Relaxed structures from a DFT study of interstitial Ag at the Cd core of the Frank partial of interstitial type in CdTe (F-43m)

They can include metastable forms and reference structures, such as a clean host or a free molecule. Learned potentials proposed many of the starting structures, and made any amorphous part.

The defect in the dipole's cell (AgCd312Te312, charge +2, net moment 1 μB), relaxed in r2SCAN:
625
Lattice="24.1519 -24.6526 0.0031 23.9229 24.6526 -0.1369 0 0 18.5481" pbc="T T T"
Te 33.358 -8.509 -0.052
Cd 36.134 -8.01 -0.069
Te 36.074 -5.113 -0.074
Cd 38.896 -4.9 -0.081
Te 28.11 -4.259 -0.059
Cd 30.843 -3.443 -0.059
Te 38.956 -2.078 -0.067
Cd 44.441 -1.428 -0.113
Te 30.863 -0.548 -0.071
Te 22.634 -0.447 -0.056
Cd 25.35 0.463 -0.069
Te 25.313 3.315 -0.076
Te 33.546 3.382 -0.075
Cd 28.022 4.244 -0.091
Cd 35.806 5.16 -0.101
Te 19.871 7.136 -0.071
Cd 22.592 8.011 -0.086
Te 35.963 7.978 -0.088
Cd 38.505 9.328 -0.112
Te 22.683 10.863 -0.095
Te 14.648 11.636 -0.07
Cd 17.425 12.178 -0.073
Te 17.403 15.013 -0.076
Cd 28.083 15.641 -0.123
Cd 20.153 15.696 -0.101
Te 28.081 18.476 -0.131
Cd 27.929 -18.434 -0.025
Te 27.929 -15.616 -0.025
Cd 30.62 -14.77 -0.024
Te 14.692 -12.501 0.027
Te 30.632 -11.95 -0.035
Te 22.642 -11.827 -0.025
Cd 33.401 -11.371 -0.039
Cd 17.267 -11.242 0
Cd 25.312 -10.851 -0.035
Te 17.369 -8.401 -0.003
Cd 12.064 -8.156 0.023
Te 25.348 -8.01 -0.041
Cd 19.947 -7.158 -0.025
Cd 28.048 -7.114 -0.05
Cd 6.77 -5.095 0.018
Te 19.976 -4.299 -0.027
Cd 22.648 -3.304 -0.044
Te 6.712 -2.278 0.006
Cd 4.051 -1.388 -0.003
Cd 36.751 -0.273 0.027
Cd 17.062 0.311 -0.039
Cd 33.53 0.43 0.012
Te 17.023 3.324 0.011
Cd 19.748 4.252 -0.049
Te 11.864 8.56 0.018
Cd 14.703 8.763 -0.043
Te 12.234 -5.332 0.052
Cd 11.829 5.802 0.296
Cd 37.722 1.801 1.807
Te 8.078 1.559 2.013
Cd 13.677 -1.023 2.092
Te 37.444 -9.074 2.242
Te 40.246 -5.796 2.237
Cd 43.015 -5.175 2.204
Te 16.014 -4.671 2.24
Te 43.103 -2.361 2.184
Cd 40.486 -1.415 2.215
Cd 8.064 -1.238 2.232
Cd 29.467 0.45 2.243
Te 40.479 1.382 2.164
Cd 5.377 2.394 2.183
Cd 45.536 2.399 2.178
Te 29.431 3.313 2.233
Te 12.865 4.109 2.232
Cd 23.901 4.229 2.246
Cd 32.086 4.36 2.201
Cd 40.029 5.781 2.198
Te 23.966 7.079 2.232
Te 32.082 7.242 2.215
Cd 26.662 8.027 2.215
Cd 34.503 8.776 2.184
Te 26.736 10.874 2.209
Te 18.655 11.071 2.243
Te 34.675 11.598 2.198
Cd 21.385 11.854 2.229
Cd 29.393 11.915 2.195
Cd 13.352 12.707 2.248
Te 21.428 14.692 2.218
Te 29.464 14.763 2.191
Cd 24.119 15.597 2.209
Cd 16.096 16.026 2.237
Cd 32.051 15.973 2.181
Te 24.122 18.43 2.197
Cd 26.774 19.417 2.194
Cd 24.143 23.223 2.193
Te 24.231 -23.26 2.293
Te 21.404 -19.445 2.305
Cd 24.034 -18.419 2.301
Te 16.027 -16.067 2.325
Te 31.927 -15.753 2.283
Te 23.969 -15.597 2.298
Cd 18.632 -14.892 2.313
Cd 26.629 -14.632 2.289
Te 34.695 -12.36 2.303
Te 18.666 -12.066 2.312
Te 26.638 -11.803 2.287
Cd 13.295 -11.721 2.347
Cd 21.28 -10.922 2.295
Cd 29.338 -10.939 2.282
Te 21.322 -8.077 2.29
Te 29.367 -8.099 2.272
Cd 15.954 -7.525 2.284
Cd 32.116 -7.387 2.265
Cd 23.99 -7.08 2.28
Te 8.233 -5.852 2.307
Te 32.147 -4.506 2.253
Te 24.038 -4.23 2.269
Cd 34.925 -3.895 2.256
Cd 18.57 -3.393 2.292
Cd 26.738 -3.314 2.261
Te 2.853 -2.401 2.337
Te 34.984 -0.922 2.298
Te 18.515 -0.509 2.285
Te 26.758 -0.458 2.252
Cd 21.214 0.472 2.258
Te 21.17 3.333 2.267
Cd 15.653 4.583 2.255
Te 37.386 4.6 2.261
Te 5.05 5.206 2.276
Cd 7.699 6.091 2.281
Te 15.847 7.503 2.264
Cd 18.599 8.21 2.251
Te 13.433 -8.891 2.369
Cd 10.809 -4.591 2.363
Cd 10.542 9.466 2.371
Te 10.88 -1.753 2.455
Cd 11.783 5.463 4.445
Cd 38.904 -4.825 4.542
Te 38.973 -1.998 4.515
Cd 44.39 -1.428 4.506
Cd 33.549 0.486 4.539
Te 4.025 1.441 4.494
Te 44.313 1.382 4.496
Cd 41.681 2.314 4.517
Cd 8.966 2.36 4.546
Ag 37.127 2.696 4.481
Te 33.524 3.414 4.537
Te 41.433 5.091 4.514
Te 28.036 7.104 4.541
Te 35.934 8.059 4.519
Cd 30.684 8.164 4.53
Cd 38.542 9.313 4.511
Te 22.695 10.859 4.544
Te 30.757 11.023 4.525
Cd 25.385 11.798 4.533
Cd 33.277 12.382 4.521
Te 25.446 14.641 4.523
Te 17.383 14.99 4.546
Cd 28.106 15.648 4.516
Cd 20.133 15.682 4.533
Te 20.145 18.506 4.52
Te 28.124 18.486 4.501
Cd 22.83 19.406 4.515
Te 22.86 22.237 4.501
Cd 25.536 -22.239 4.564
Te 25.306 -19.417 4.615
Cd 20.137 -18.503 4.635
Cd 27.946 -18.444 4.602
Te 20.023 -15.701 4.634
Te 27.925 -15.624 4.602
Cd 30.612 -14.774 4.583
Cd 22.658 -14.644 4.62
Te 14.707 -12.513 4.649
Te 30.629 -11.953 4.597
Te 22.644 -11.816 4.618
Cd 33.389 -11.337 4.618
Cd 17.268 -11.218 4.619
Cd 25.315 -10.844 4.608
Te 33.36 -8.489 4.588
Te 17.351 -8.377 4.601
Te 25.351 -8.004 4.601
Cd 36.147 -8.018 4.563
Cd 19.944 -7.172 4.609
Cd 28.05 -7.105 4.592
Cd 6.816 -5.073 4.613
Te 36.097 -5.133 4.552
Te 19.983 -4.313 4.592
Te 28.114 -4.25 4.581
Cd 14.698 -3.919 4.631
Cd 30.85 -3.44 4.568
Cd 22.652 -3.306 4.585
Te 6.85 -2.243 4.58
Cd 4.169 -1.377 4.623
Te 22.633 -0.451 4.571
Te 30.891 -0.533 4.556
Cd 36.953 0.011 4.588
Cd 17.111 0.409 4.612
Cd 25.342 0.464 4.567
Te 25.312 3.315 4.566
Te 16.977 3.364 4.573
Cd 19.729 4.25 4.578
Cd 28.017 4.252 4.55
Te 8.974 5.165 4.606
Cd 35.724 5.292 4.55
Te 19.873 7.133 4.569
Cd 22.596 8.007 4.556
Te 11.845 8.31 4.622
Cd 14.652 8.724 4.567
Te 14.608 11.593 4.573
Cd 17.386 12.15 4.555
Te 9.503 -9.442 4.659
Cd 12.034 -8.091 4.685
Te 14.589 -1.064 4.681
Te 12.142 -5.261 4.757
Te 11.71 1.763 4.939
Cd 11.548 -1.096 5.085
Te 40.244 -5.804 6.839
Cd 43.011 -5.179 6.841
Te 43.103 -2.366 6.826
Cd 40.49 -1.414 6.811
Te 34.917 -0.972 6.784
Te 7.676 1.399 6.816
Cd 45.598 2.388 6.788
Te 37.402 4.612 6.801
Cd 40.03 5.8 6.829
Te 32.082 7.241 6.845
Te 34.676 11.592 6.84
Te 21.43 14.689 6.847
Te 29.457 14.761 6.844
Cd 24.121 15.596 6.838
Te 24.139 18.43 6.823
Cd 26.795 19.421 6.816
Cd 24.168 23.24 6.79
Te 24.308 -23.241 6.908
Te 29.206 -19.4 6.936
Cd 24.036 -18.425 6.936
Te 31.911 -15.712 6.915
Te 23.976 -15.602 6.936
Cd 18.629 -14.873 6.949
Cd 26.639 -14.646 6.927
Te 34.699 -12.405 6.913
Te 18.656 -12.047 6.942
Te 26.636 -11.815 6.925
Cd 29.335 -10.955 6.917
Cd 21.276 -10.917 6.937
Te 37.438 -9.077 6.888
Te 21.317 -8.072 6.93
Te 29.36 -8.114 6.909
Cd 15.984 -7.589 6.948
Cd 32.105 -7.395 6.905
Cd 23.986 -7.075 6.918
Te 16.099 -4.741 6.93
Te 32.13 -4.519 6.887
Te 24.03 -4.225 6.909
Cd 34.911 -3.941 6.859
Cd 18.615 -3.378 6.911
Cd 26.731 -3.312 6.899
Te 2.881 -2.393 6.923
Te 18.556 -0.502 6.909
Te 26.754 -0.457 6.886
Cd 29.467 0.447 6.872
Cd 21.242 0.478 6.893
Te 40.485 1.383 6.862
Cd 5.072 2.444 6.901
Te 21.162 3.338 6.897
Te 29.43 3.311 6.866
Cd 23.893 4.231 6.884
Cd 32.084 4.358 6.874
Cd 7.716 6.148 6.914
Te 23.969 7.08 6.876
Te 15.822 7.489 6.902
Cd 26.665 8.028 6.868
Cd 18.593 8.207 6.886
Cd 34.505 8.771 6.857
Cd 10.545 9.4 6.913
Te 26.735 10.874 6.857
Te 18.647 11.065 6.87
Cd 21.381 11.849 6.859
Cd 29.392 11.914 6.854
Cd 13.346 12.708 6.895
Cd 16.091 16.019 6.855
Cd 32.036 15.984 6.852
Te 21.412 -19.456 6.956
Te 16.026 -16.05 6.973
Cd 13.3 -11.741 6.963
Te 13.446 -8.914 6.978
Te 8.172 -5.841 6.971
Cd 8.085 -1.411 6.971
Cd 15.912 4.536 6.964
Cd 10.702 -4.515 7.098
Cd 37.708 1.786 7.109
Te 12.985 4.722 7.1
Te 10.762 -1.744 7.608
Te 12.021 2.139 7.646
Te 14.543 -0.908 8.821
Cd 9.227 2.525 8.813
Cd 36.746 -0.26 8.956
Te 38.945 -2.078 9.083
Cd 44.444 -1.429 9.117
Cd 33.529 0.434 9.082
Te 44.378 1.38 9.124
Te 33.552 3.386 9.144
Te 35.96 7.987 9.136
Cd 38.502 9.331 9.143
Te 20.163 18.518 9.15
Cd 22.85 19.412 9.139
Te 22.911 22.241 9.115
Te 30.631 -11.952 9.24
Cd 33.4 -11.374 9.233
Cd 25.312 -10.85 9.243
Te 33.356 -8.514 9.218
Te 25.348 -8.009 9.236
Cd 36.133 -8.014 9.205
Cd 28.047 -7.114 9.228
Te 36.073 -5.119 9.197
Cd 38.895 -4.898 9.156
Te 19.976 -4.299 9.247
Te 28.109 -4.259 9.216
Cd 14.675 -3.75 9.163
Cd 30.841 -3.443 9.201
Cd 22.649 -3.304 9.232
Te 30.863 -0.548 9.188
Te 22.634 -0.447 9.221
Cd 17.062 0.311 9.238
Cd 25.35 0.463 9.214
Cd 41.752 2.267 9.217
Te 25.312 3.315 9.202
Cd 28.021 4.244 9.191
Cd 19.748 4.252 9.228
Te 41.415 5.055 9.15
Cd 35.82 5.168 9.15
Te 9.059 5.264 9.223
Te 19.871 7.135 9.205
Te 28.05 7.097 9.184
Cd 22.592 8.011 9.193
Cd 30.709 8.143 9.186
Cd 14.702 8.762 9.233
Te 22.683 10.862 9.183
Te 30.768 11.005 9.171
Te 14.647 11.635 9.21
Cd 25.373 11.798 9.174
Cd 17.424 12.175 9.19
Cd 33.303 12.341 9.19
Te 25.425 14.64 9.166
Te 17.403 15.01 9.166
Cd 28.083 15.641 9.161
Cd 20.153 15.696 9.165
Te 28.081 18.476 9.154
Cd 25.45 -22.23 9.284
Te 25.289 -19.407 9.267
Cd 20.106 -18.513 9.272
Cd 27.93 -18.435 9.257
Te 20.016 -15.708 9.265
Te 27.928 -15.617 9.253
Cd 30.62 -14.772 9.251
Cd 22.652 -14.655 9.254
Te 14.692 -12.498 9.291
Te 22.643 -11.825 9.252
Cd 17.267 -11.24 9.271
Te 9.517 -9.477 9.3
Te 17.369 -8.4 9.269
Cd 12.064 -8.155 9.312
Cd 19.947 -7.157 9.25
Te 12.233 -5.331 9.334
Cd 6.771 -5.096 9.303
Te 6.714 -2.278 9.288
Cd 4.053 -1.389 9.283
Te 3.93 1.43 9.253
Te 17.023 3.324 9.286
Te 11.863 8.557 9.295
Cd 11.829 5.798 9.57
Cd 37.844 2.023 10.092
Cd 40.52 -1.379 11.282
Te 8.086 1.56 11.29
Te 43.116 -2.356 11.421
Cd 13.674 -1.027 11.368
Te 40.274 1.386 11.431
Te 37.389 4.461 11.394
Cd 39.931 5.781 11.423
Te 37.449 -9.062 11.521
Te 29.38 -8.092 11.547
Cd 32.129 -7.375 11.531
Te 40.254 -5.832 11.458
Cd 43.008 -5.173 11.461
Te 16.016 -4.68 11.514
Te 32.152 -4.491 11.523
Te 24.04 -4.23 11.545
Cd 34.908 -3.83 11.473
Cd 26.739 -3.314 11.536
Cd 8.066 -1.236 11.512
Te 35.056 -0.833 11.464
Te 26.773 -0.459 11.527
Cd 29.489 0.446 11.52
Cd 21.215 0.472 11.536
Cd 5.387 2.398 11.464
Cd 45.505 2.389 11.496
Te 21.171 3.333 11.544
Te 29.447 3.306 11.503
Te 12.865 4.109 11.509
Cd 23.903 4.228 11.526
Cd 32.119 4.318 11.469
Cd 15.653 4.583 11.53
Te 23.966 7.079 11.511
Te 32.116 7.203 11.49
Te 15.847 7.503 11.539
Cd 26.664 8.025 11.501
Cd 18.598 8.214 11.524
Cd 34.594 8.666 11.518
Te 26.734 10.872 11.491
Te 18.651 11.075 11.513
Te 34.709 11.509 11.494
Cd 21.381 11.859 11.503
Cd 29.392 11.911 11.487
Cd 13.351 12.715 11.528
Te 21.42 14.699 11.492
Te 29.462 14.76 11.476
Cd 24.11 15.605 11.484
Cd 16.109 15.994 11.488
Cd 32.047 15.973 11.481
Te 24.109 18.439 11.477
Cd 26.763 19.422 11.471
Cd 24.12 23.225 11.468
Te 24.206 -23.257 11.591
Te 21.387 -19.451 11.602
Cd 24.017 -18.421 11.587
Te 16.009 -16.065 11.585
Te 31.93 -15.747 11.559
Te 23.966 -15.597 11.578
Cd 18.617 -14.898 11.585
Cd 26.627 -14.631 11.566
Te 34.696 -12.351 11.579
Te 18.662 -12.07 11.584
Te 26.643 -11.801 11.563
Cd 13.3 -11.748 11.627
Cd 21.276 -10.924 11.57
Cd 29.343 -10.933 11.556
Te 13.439 -8.914 11.646
Te 21.321 -8.079 11.565
Cd 15.955 -7.535 11.56
Cd 23.989 -7.08 11.556
Te 8.231 -5.853 11.594
Cd 10.808 -4.595 11.647
Cd 18.57 -3.396 11.568
Te 2.833 -2.396 11.615
Te 18.516 -0.511 11.561
Te 5.057 5.21 11.555
Cd 7.704 6.097 11.557
Cd 10.544 9.473 11.646
Te 10.879 -1.758 11.737
Cd 11.788 5.47 13.719
Cd 25.538 -22.232 13.844
Cd 36.188 -7.955 13.838
Te 36.142 -5.005 13.826
Cd 39.013 -4.87 13.808
Cd 30.845 -3.442 13.842
Te 39.326 -2.074 13.779
Cd 36.617 -1.607 13.813
Cd 44.338 -1.404 13.776
Te 22.641 -0.45 13.845
Te 30.91 -0.55 13.831
Cd 33.59 0.416 13.786
Cd 25.354 0.462 13.841
Te 4.024 1.445 13.77
Te 44.162 1.403 13.771
Cd 8.98 2.364 13.82
Cd 41.518 2.366 13.771
Te 25.324 3.314 13.84
Te 33.521 3.323 13.805
Te 16.977 3.363 13.847
Cd 28.034 4.245 13.824
Cd 35.9 4.896 13.784
Te 41.332 5.134 13.785
Te 19.87 7.136 13.844
Te 28.053 7.097 13.815
Te 36.025 7.777 13.79
Cd 22.592 8.01 13.83
Cd 30.717 8.131 13.804
Cd 14.655 8.729 13.841
Cd 38.506 9.258 13.782
Te 22.688 10.863 13.819
Te 30.77 10.997 13.799
Te 14.611 11.598 13.847
Cd 25.377 11.802 13.808
Cd 17.391 12.152 13.829
Cd 33.304 12.335 13.798
Te 25.435 14.645 13.797
Te 17.381 14.991 13.82
Cd 20.128 15.696 13.807
Cd 28.094 15.653 13.791
Te 20.124 18.522 13.794
Te 28.114 18.491 13.776
Cd 22.807 19.424 13.789
Te 22.815 22.258 13.774
Te 25.312 -19.41 13.891
Cd 20.064 -18.519 13.91
Cd 27.951 -18.431 13.877
Te 20.002 -15.71 13.908
Te 27.936 -15.611 13.876
Cd 22.639 -14.652 13.895
Cd 30.623 -14.75 13.858
Te 14.71 -12.557 13.923
Te 30.651 -11.927 13.871
Te 22.639 -11.822 13.892
Cd 33.411 -11.291 13.892
Cd 17.259 -11.236 13.894
Cd 25.311 -10.849 13.882
Te 9.515 -9.483 13.935
Te 17.351 -8.391 13.875
Te 33.401 -8.435 13.862
Te 25.352 -8.007 13.875
Cd 19.94 -7.177 13.883
Cd 28.053 -7.112 13.867
Cd 6.803 -5.064 13.887
Te 19.984 -4.317 13.866
Te 28.114 -4.256 13.856
Cd 14.7 -3.93 13.905
Cd 22.652 -3.306 13.86
Te 6.837 -2.236 13.855
Cd 4.154 -1.373 13.898
Cd 17.111 0.407 13.887
Cd 19.729 4.252 13.853
Te 8.981 5.17 13.88
Te 11.848 8.317 13.897
Cd 12.038 -8.11 13.96
Te 12.147 -5.279 14.032
Te 14.592 -1.073 13.956
Te 11.723 1.765 14.218
Cd 11.556 -1.093 14.363
Cd 45.552 2.377 16.027
Cd 43.003 -5.176 16.13
Te 43.118 -2.36 16.131
Cd 29.487 0.445 16.144
Te 7.685 1.401 16.086
Te 40.265 1.374 16.104
Te 29.446 3.305 16.142
Cd 32.119 4.315 16.144
Cd 39.931 5.789 16.145
Te 23.97 7.08 16.146
Te 32.116 7.2 16.117
Cd 26.667 8.025 16.131
Cd 34.599 8.65 16.072
Te 26.733 10.872 16.124
Te 18.644 11.071 16.15
Te 34.712 11.494 16.094
Cd 21.377 11.856 16.134
Cd 29.39 11.909 16.111
Te 21.421 14.697 16.121
Te 29.455 14.757 16.109
Cd 24.112 15.605 16.111
Cd 16.104 15.993 16.15
Cd 32.031 15.985 16.102
Te 24.124 18.44 16.092
Cd 26.782 19.427 16.088
Cd 24.14 23.243 16.063
Te 24.27 -23.237 16.164
Te 21.39 -19.462 16.21
Te 29.214 -19.394 16.206
Cd 24.016 -18.426 16.201
Te 31.915 -15.704 16.188
Te 23.972 -15.602 16.206
Cd 18.609 -14.883 16.224
Cd 26.636 -14.642 16.199
Te 34.701 -12.392 16.184
Te 18.65 -12.055 16.219
Cd 13.305 -11.771 16.232
Te 26.643 -11.81 16.197
Cd 21.27 -10.921 16.211
Cd 29.343 -10.943 16.191
Te 37.443 -9.061 16.159
Te 13.451 -8.94 16.25
Te 21.316 -8.076 16.204
Te 29.38 -8.1 16.183
Cd 15.983 -7.599 16.221
Cd 32.126 -7.368 16.186
Cd 23.985 -7.076 16.191
Te 8.171 -5.843 16.234
Te 40.249 -5.832 16.159
Te 16.101 -4.75 16.204
Te 32.152 -4.487 16.165
Te 24.032 -4.226 16.183
Cd 34.914 -3.849 16.187
Cd 18.615 -3.381 16.184
Cd 26.733 -3.312 16.173
Te 2.857 -2.387 16.193
Cd 8.085 -1.41 16.24
Te 35.04 -0.847 16.152
Te 18.557 -0.504 16.182
Te 26.769 -0.457 16.16
Cd 21.243 0.477 16.164
Cd 5.084 2.45 16.169
Te 21.164 3.339 16.169
Cd 23.896 4.23 16.152
Cd 15.914 4.538 16.237
Te 37.375 4.487 16.188
Cd 7.723 6.156 16.186
Te 15.823 7.491 16.174
Cd 18.593 8.212 16.161
Cd 10.548 9.411 16.185
Cd 13.347 12.717 16.164
Te 16.004 -16.058 16.258
Cd 40.523 -1.391 16.272
Cd 10.702 -4.518 16.364
Te 12.988 4.727 16.375
Te 10.759 -1.75 16.881
Te 12.026 2.145 16.925
Cd 37.834 2.02 17.407
Te 14.543 -0.908 18.091
Cd 9.23 2.526 18.088
Cd 41.725 2.254 18.332
Cd 14.675 -3.75 18.432
Te 44.359 1.38 18.38
Te 41.405 5.045 18.416
Te 28.05 7.097 18.447
Cd 30.709 8.142 18.421
Te 30.769 11.004 18.426
Cd 25.372 11.798 18.441
Cd 33.304 12.339 18.392
Te 25.425 14.64 18.431
Te 20.161 18.519 18.435
Cd 22.848 19.413 18.42
Te 22.908 22.242 18.402
Cd 25.449 -22.23 18.526
Te 25.289 -19.407 18.523
Cd 20.097 -18.518 18.533
Te 20.011 -15.712 18.535
Cd 22.648 -14.657 18.525
Te 9.517 -9.479 18.544
Te 3.929 1.43 18.51
Te 9.06 5.266 18.496
